{"compound": "amorphous In-Zn oxide (In:Zn = 1:5)", "system": "O atom (bonded to 1 In and 3 Zn at 1.89 to 2.16 Å), defect-free, quenched sample 4", "method": "LAK on r2SCAN geometries", "remark": "such values missed their lab check; a learned potential made the glass", "nuclear quadrupole coupling constant C_Q of ¹⁷O [MHz]": 2.11}
{"compound": "a-GaZnO (Ga:Zn = 1:2)", "system": "O atom (bonded to 3 Ga and 1 Zn at 1.88 to 2.12 Å), defect-free, quenched sample 4", "method": "r2SCAN with semicore states", "remark": "such values missed their lab check; a learned potential made the glass", "nuclear quadrupole coupling constant C_Q of ¹⁷O [MHz]": 2.89}
{"compound": "a-InGaO (In:Ga = 2:1)", "system": "O atom (bonded to 4 In at 2.08 to 2.25 Å), defect-free, quenched sample 4", "method": "LAK on r2SCAN geometries", "remark": "such values missed their lab check; a learned potential made the glass", "nuclear quadrupole coupling constant C_Q of ¹⁷O [MHz]": -1.28}
{"compound": "amorphous oxide with a metal composition of In:Ga:Zn = 1:2:1", "system": "O atom (bonded to 2 In, 1 Ga and 1 Zn at 1.85 to 2.39 Å), defect-free, quenched sample 5", "method": "r2SCAN with semicore states", "remark": "such values missed their lab check; a learned potential made the glass", "nuclear quadrupole coupling constant C_Q of ¹⁷O [MHz]": 3.99}
{"compound": "amorphous oxide with a metal composition of In:Ga:Zn = 3:2:1", "system": "O atom (bonded to 3 In and 1 Zn; 3.72 Å from the defect) at an O vacancy (charge 0; the missing O was bonded to 2 In and 1 Ga; nearest metals In at 1.5 Å, In at 1.8 Å, Ga at 2.2 Å, In at 3.6 Å and Ga at 3.7 Å)", "method": "LAK on r2SCAN geometries", "remark": "such values missed their lab check; a learned potential made the glass; the structure isn't a minimum in HSE06", "nuclear quadrupole coupling constant C_Q of ¹⁷O [MHz]": 3.23}
{"compound": "a-InZnO (In:Zn = 1:1)", "system": "O atom (bonded to 3 In and 1 Zn at 2.03 to 2.54 Å), defect-free, quenched sample 5", "method": "LAK on r2SCAN geometries", "remark": "such values missed their lab check; a learned potential made the glass", "nuclear quadrupole coupling constant C_Q of ¹⁷O [MHz]": 2.76}
{"compound": "amorphous oxide with a metal composition of In:Ga:Zn = 1:1:2", "system": "O atom (bonded to 1 In and 2 Ga; 3.55 Å from the defect) at interstitial H (charge -1; as a hydroxyl; nearest metals Zn at 2.4 Å, Zn at 2.5 Å, Zn at 2.5 Å, Ga at 2.5 Å and Zn at 2.9 Å)", "method": "HSE06 on r2SCAN geometries", "remark": "such values missed their lab check; a learned potential made the glass; it may ionize in a larger cell; metals trap two of the electrons, and in HSE06 such forms are almost never as stable as charge +1", "nuclear quadrupole coupling constant C_Q of ¹⁷O [MHz]": 5.54}
{"compound": "amorphous Ga-Zn oxide (Ga:Zn = 2:1)", "system": "O atom (bonded to 3 Ga and 1 Zn; 2.96 Å from the defect) at an O vacancy with one H 2.0 Å away (charge -1; as H on metal; the missing O was bonded to 2 Ga and 2 Zn; the metals nearest to the vacant site are Ga at 1.5 Å, Zn at 1.6 Å, Ga at 2.0 Å, Zn at 2.7 Å and Zn at 2.8 Å)", "method": "LAK on r2SCAN geometries", "remark": "such values missed their lab check; a learned potential made the glass; metals trap two of the electrons", "nuclear quadrupole coupling constant C_Q of ¹⁷O [MHz]": -1.91}
{"compound": "a-GaZnO (Ga:Zn = 5:1)", "system": "O atom (bonded to 2 Ga; to 2 Ga and 1 Zn without the defect; 1.47 Å from the defect) at interstitial H (charge +1; as a hydroxyl; nearest metals Ga at 2.3 Å, Zn at 2.3 Å, Ga at 2.7 Å, Ga at 3.0 Å and Ga at 3.6 Å)", "method": "HSE06 on r2SCAN geometries", "remark": "such values missed their lab check; a learned potential made the glass; the sign means little, as η is near 1", "nuclear quadrupole coupling constant C_Q of ¹⁷O [MHz]": -5.64}
{"compound": "a-InZnO (In:Zn = 2:1)", "system": "O atom (bonded to 2 In and 2 Zn; 3.74 Å from the defect) at an O vacancy holding one H (charge -1; as H on metal; the missing O was bonded to 3 In; nearest metals In at 1.7 Å, In at 2.3 Å, In at 2.5 Å, In at 3.0 Å and In at 3.0 Å)", "method": "r²SCAN", "remark": "such values missed their lab check; a learned potential made the glass; the structure isn't a minimum in HSE06; it may ionize in a larger cell; metals trap two of the electrons, and in HSE06 such forms are almost never as stable as charge +1", "nuclear quadrupole coupling constant C_Q of ¹⁷O [MHz]": 3.68, "ηQ": 0.35}
{"compound": "amorphous oxide with a metal composition of In:Ga:Zn = 2:1:3", "system": "O atom (bonded to 1 In, 1 Ga and 2 Zn; 3.78 Å from the defect) at two interstitial H from a split H2 (charge 0; as one H on metal and a hydroxyl; the metals nearest to either H are Zn at 1.7 Å, Zn at 1.8 Å, Zn at 2.2 Å, In at 2.6 Å and In at 2.8 Å)", "method": "LAK on r2SCAN geometries", "remark": "such values missed their lab check; a learned potential made the glass", "nuclear quadrupole coupling constant C_Q of ¹⁷O [MHz]": -2.94}
{"compound": "amorphous oxide with a metal composition of In:Ga:Zn = 2:3:1", "system": "O atom (bonded to 1 In and 2 Ga; 2.45 Å from the defect) at interstitial H (charge +1; as a hydroxyl; nearest metals Zn at 2.3 Å, Zn at 2.4 Å, Ga at 2.4 Å, Ga at 2.5 Å and In at 3.0 Å)", "method": "HSE06 on r2SCAN geometries", "remark": "such values missed their lab check; a learned potential made the glass", "nuclear quadrupole coupling constant C_Q of ¹⁷O [MHz]": 4.37}
{"compound": "a-InGaO (In:Ga = 1:5)", "system": "O atom (bonded to 1 In and 2 Ga; 3.07 Å from the defect) at an O vacancy with two H 4.2 and 7.2 Å away (charge +2; as one H on metal and a hydroxyl; the missing O was bonded to 3 Ga; the metals nearest to the vacant site are Ga at 1.9 Å, Ga at 2.2 Å, Ga at 2.3 Å, Ga at 3.0 Å and Ga at 3.0 Å)", "method": "HSE06 on r2SCAN geometries", "remark": "such values missed their lab check; a learned potential made the glass", "nuclear quadrupole coupling constant C_Q of ¹⁷O [MHz]": 5.82}
{"compound": "In2O3 (amorphous)", "system": "O atom (bonded to 3 In; 3.17 Å from the defect) at an O vacancy holding two H (charge 0; as two H on metals; the missing O was bonded to 4 In; nearest metals In at 2.1 Å, In at 2.2 Å, In at 2.4 Å, In at 2.9 Å and In at 3.9 Å)", "method": "HSE06 on r2SCAN geometries", "remark": "such values missed their lab check; a learned potential made the glass", "nuclear quadrupole coupling constant C_Q of ¹⁷O [MHz]": 5.96}
{"compound": "a-InGaO (In:Ga = 1:2)", "system": "O atom (bonded to 1 In and 2 Ga at 1.84 to 2.16 Å), defect-free, quenched sample 8", "method": "r2SCAN with semicore states", "remark": "such values missed their lab check; a learned potential made the glass", "nuclear quadrupole coupling constant C_Q of ¹⁷O [MHz]": 5.50}
{"compound": "amorphous In-Ga-Zn oxide (In:Ga:Zn = 1:3:6)", "system": "O atom (bonded to 1 Ga and 3 Zn; 3.09 Å from the defect) at an O vacancy (charge +2; the missing O was bonded to 4 Zn; nearest metals Zn at 2.1 Å, Zn at 2.6 Å, Zn at 2.8 Å, Zn at 2.9 Å and Ga at 3.5 Å)", "method": "LAK on r2SCAN geometries", "remark": "such values missed their lab check; a learned potential made the glass", "nuclear quadrupole coupling constant C_Q of ¹⁷O [MHz]": 3.97}
{"compound": "amorphous In-Ga-Zn oxide (In:Ga:Zn = 4:1:1)", "system": "O atom (bonded to 3 In and 1 Zn; 3.96 Å from the defect) at interstitial H (charge +1; as a hydroxyl; nearest metals Ga at 2.7 Å, In at 2.7 Å, In at 2.8 Å, In at 2.9 Å and In at 3.0 Å)", "method": "LAK on r2SCAN geometries", "remark": "such values missed their lab check; a learned potential made the glass; includes a lasting rearrangement of the glass", "nuclear quadrupole coupling constant C_Q of ¹⁷O [MHz]": -3.73}
{"compound": "amorphous oxide with a metal composition of In:Ga:Zn = 10:1:1", "system": "O atom (bonded to 4 In; 3.35 Å from the defect) at interstitial H (charge -1; as H on metal; nearest metals In at 1.7 Å, Zn at 2.2 Å, Ga at 3.0 Å, In at 3.1 Å and In at 3.5 Å)", "method": "r²SCAN", "remark": "such values missed their lab check; a learned potential made the glass; usually not the lowest form at this charge; includes a lasting rearrangement of the glass; the sign means little, as η is near 1", "nuclear quadrupole coupling constant C_Q of ¹⁷O [MHz]": 1.28, "ηQ": 0.92}
{"compound": "amorphous In-Ga-Zn oxide (In:Ga:Zn = 5:1:3)", "system": "O atom (bonded to 2 In and 2 Zn at 1.90 to 2.18 Å), defect-free, quenched sample 6", "method": "LAK on r2SCAN geometries", "remark": "such values missed their lab check; a learned potential made the glass", "nuclear quadrupole coupling constant C_Q of ¹⁷O [MHz]": 1.11}
{"compound": "Ga2O3 (amorphous)", "system": "O atom (bonded to 3 Ga at 1.84 to 1.88 Å), defect-free, quenched sample 7", "method": "LAK on r2SCAN geometries", "remark": "such values missed their lab check; a learned potential made the glass", "nuclear quadrupole coupling constant C_Q of ¹⁷O [MHz]": 5.36}
{"compound": "amorphous In-Ga-Zn oxide (In:Ga:Zn = 1:4:1)", "system": "O atom (bonded to 2 Ga and 1 Zn at 1.81 to 1.96 Å), defect-free, quenched sample 3", "method": "LAK on r2SCAN geometries", "remark": "such values missed their lab check; a learned potential made the glass", "nuclear quadrupole coupling constant C_Q of ¹⁷O [MHz]": 4.56}
{"compound": "amorphous Ga-Zn oxide (Ga:Zn = 1:5)", "system": "O atom (bonded to 4 Zn; 2.92 Å from the defect) at interstitial H (charge -1; as H on metal; nearest metals Zn at 1.7 Å, Zn at 2.0 Å, Zn at 2.4 Å, Zn at 2.5 Å and Zn at 2.9 Å)", "method": "HSE06 on r2SCAN geometries", "remark": "such values missed their lab check; a learned potential made the glass; usually not the lowest form at this charge; the sign means little, as η is near 1", "nuclear quadrupole coupling constant C_Q of ¹⁷O [MHz]": -2.40}
{"compound": "a-InZnO (In:Zn = 1:2)", "system": "O atom (bonded to 1 In and 3 Zn; 3.76 Å from the defect) at an O vacancy holding one H (charge -1; as H on metal; the missing O was bonded to 2 In and 2 Zn; nearest metals Zn at 1.9 Å, In at 1.9 Å, Zn at 2.4 Å, In at 2.6 Å and Zn at 3.0 Å)", "method": "r²SCAN", "remark": "such values missed their lab check; a learned potential made the glass; it may ionize in a larger cell; metals trap two of the electrons, and in HSE06 such forms are almost never as stable as charge +1", "nuclear quadrupole coupling constant C_Q of ¹⁷O [MHz]": -0.87, "ηQ": 0.36}
{"compound": "a-InZnO (In:Zn = 5:1)", "system": "O atom (bonded to 2 In and 1 Zn; to 3 In and 1 Zn without the defect; 3.69 Å from the defect) at interstitial H (charge -1; as a hydroxyl; nearest metals Zn at 2.4 Å, Zn at 2.4 Å, Zn at 2.5 Å, In at 2.5 Å and In at 3.1 Å)", "method": "LAK on r2SCAN geometries", "remark": "such values missed their lab check; a learned potential made the glass; metals trap two of the electrons, and in HSE06 such forms are almost never as stable as charge +1; includes a lasting rearrangement of the glass", "nuclear quadrupole coupling constant C_Q of ¹⁷O [MHz]": -4.88}